Simulation summary

r2SCAN+rVV10 predicts that a single helium atom on a pristine suspended single-layer 1H-MoSe2 membrane (in its physisorption well) has a vertical distance from the central plane of the sheet of 5.21 Å, a Bader charge on He of 0.00 e, a shortest distance between the guest He and the Se atoms of the sheet of 4.01 Å, a greatest distance by which a membrane atom is displaced of 0.00 Å and a net spin magnetic moment μs of 0.00 μ_B.
r2SCAN+rVV10 predicts that one Y atom on free-standing monolayer 1H-MoSe2 with a vacancy of one Mo and all its six Se neighbours (at its deepest site) has an out-of-plane distance from the center plane of the sheet of 0.00 Å, a Bader charge of Y of 1.80 e, a Hirshfeld-partitioned spin magnetization on Y of 0.01 μ_B, a total spin moment M_tot of 1 μ_B and a shortest Y-Mo distance of 3.29 Å.
r2SCAN+rVV10 gives one P atom on free-standing monolayer 1H-WS2 with two S vacancies, one in each face and as close as they can be (where it lands) a vertical distance from the central plane of the sheet of 1.51 Å, a Bader charge on P of -0.56 e, a μ_P (PAW sphere) of 0.19 μ_B, a shortest distance between the guest P and the W atoms of the sheet of 2.35 Å, a greatest distance by which a membrane atom is displaced of 0.23 Å and a net spin magnetic moment μs of 1 μ_B.
r2SCAN+rVV10 predicts that single gold adatom on suspended monolayer PtSe2 (1T polytype) without defects (at the transition state for passing through) has an out-of-plane distance from the center plane of the sheet of 1.31 Å, a Bader charge of Au of 0.04 e and a Hirshfeld-partitioned spin magnetization on Au of 0.05 μ_B.
r2SCAN+rVV10 predicts that one V atom on suspended single-layer 1H-MoTe2 with two vertically aligned Te vacancies, one per face (where it lands) (remark: this method missed its lab check) has an out-of-plane distance from the center plane of the sheet of 1.52 Å.
r2SCAN+rVV10 predicts that Mg adatom on a free-standing 1H-WSe2 monolayer with two neighbouring V_Se2 column vacancies, top and bottom Se missing in each (where it lands) (remark: this method missed its lab check) has an out-of-plane distance from the center plane of the sheet of 2.00 Å.
r2SCAN+rVV10 predicts that Ga adatom on a free-standing 1H-WS2 monolayer with two neighbouring V_S2 column vacancies, top and bottom S missing in each (at the transition state for passing through) has an out-of-plane distance from the center plane of the sheet of 0.00 Å, a Bader charge of Ga of 0.36 e, a Hirshfeld-partitioned spin magnetization on Ga of 0.12 μ_B, a total spin moment M_tot of 1 μ_B, a shortest Ga-W distance of 2.30 Å and an energy cost of deforming the sheet of 2.06 eV.
r2SCAN+rVV10 gives one vanadium atom on free-standing monolayer 1H-MoSe2 with a vacancy of one molybdenum and all its six selenium neighbours (where it lands) (remark: this method missed its lab check) an out-of-plane distance from the center plane of the sheet of 0.69 Å.
r2SCAN+rVV10 predicts that h-BN monolayer (free-standing) with a four-atom hole from one N and its three neighbours, 6 rim atoms swapped for O, plus one P atom (where it lands) has a vertical distance from the central plane of the sheet of 2.39 Å, a Bader charge on P of 0.02 e, a μ_P (PAW sphere) of 1.23 μ_B, a shortest distance between the guest P and the O atoms of the sheet of 3.48 Å, a shortest distance between the guest P and the B atoms of the sheet of 3.75 Å and a greatest distance by which a membrane atom is displaced of 0.04 Å.
r2SCAN+rVV10 predicts that isolated Sr atom on a suspended pristine GaSe monolayer (at the transition state for passing through) has an out-of-plane distance from the center plane of the sheet of 0.08 Å, a Bader charge of Sr of 1.32 e, a Hirshfeld-partitioned spin magnetization on Sr of 0.00 μ_B, a total spin moment M_tot of 0.0 μ_B, a shortest Sr-Ga distance of 2.88 Å and a shortest Sr-Se distance of 3.02 Å.
r2SCAN+rVV10 gives one Mg atom on free-standing monolayer 1H-MoTe2 with one Mo vacancy (where it lands) (remark: this method missed its lab check) an out-of-plane distance from the center plane of the sheet of 0.12 Å.